Simulation summary

Formula; Symmetry; Theory; Volume per atom [A^3/atom]
Mg2SeS; P-4m2; r2SCAN; 24.3